r2SCAN+rVV10 run on B2 O5 Si1 in No. 152, non-spin-polarized finished: bulk modulus = 40 GPa
DFT (r2SCAN) run on MgCu3ZnSi in R3m finished: formation energy = -0.1 eV per atom
DFT (r2SCAN) run on Al1 Ge3 N5 in No. 194 finished: formation energy = -0.3 eV per atom
DFT (r2SCAN) run on TcRu3 in P63/mmc, (0001) surface finished: work function = 4.8 eV
DFT (PBEsol) run on Ge1 Ti1 in No. 62 finished: density = 6.41 g/cm³, energy above competing phases = 31 meV/atom, states at Fermi level = 0.23 per eV per atom [measured: Ge1 Ti1 (orthorhombic, Pmm2): density 5.86 g/cm³]
hybrid DFT (HSE06) run on Hf2 In1 O8 Ta1 in No. 121 finished: calculated band gap = 4.6 eV
r2SCAN+rVV10 run on Pd3InAs3 in P1 finished: net magnetic moment = 0.0 μB per atom
DFT (r2SCAN) run on As1 O3 Tl1 in No. 148 finished: shear modulus = 23 GPa, Young's modulus = 55 GPa
DFT (r2SCAN) run on 2H-NbS2 in No. 194 finished: net magnetic moment = 0.0 μB per atom
DFT (r2SCAN) run on NaAu3Sn4 in P63mc finished: net magnetic moment = 0.0 μB per atom
DFT (r2SCAN) run on Ge1 Li2 Mn2 O5 in No. 4 finished: net magnetic moment = 0.0 μB per atom
DFT (r2SCAN) run on C1 Mo1 Sr1 in No. 35 (remark: the magnetic order is undecided) finished: net magnetic moment = 0.0 μB per atom
DFT (r2SCAN) run on ScWGe2 in P21/m finished: net magnetic moment = 0.0 μB per atom
DFT (r2SCAN) run on B1 Be4 N8 P1 Si2 in No. 1 finished: volume = 8 Å³ per atom
hybrid DFT (HSE06) run on Bi5 Cs1 Fe6 O17 in No. 5 finished: calculated least direct gap = 3.40 eV
DFT (r2SCAN) run on NbFeGe in Pnma, (210) surface finished: surface energy = 1.8 J/m²